Within DFT (PBEsol), FePt2Rh (I-4m2) is found to have a mass density of 16.41 g/cc, a nearest-neighbor distance averaged over all atoms of 2.694 Å, an a-axis lattice constant of 3.828 Å, a lattice parameter c of 7.581 Å and a mean bond length between the Pt site and its 12 nearest neighbours of 2.698 Å.
Within DFT (r2SCAN), Y2InGaAl3Sb7 (No. 8) is found to have a mass density of 4.983 g/cc, a nearest-neighbor distance averaged over all atoms of 2.721 Å, an a-axis lattice constant of 20.85 Å, a b of 4.470 Å, a lattice parameter c of 9.903 Å and an angle β between the conventional lattice vectors a and c of 110.7 degrees.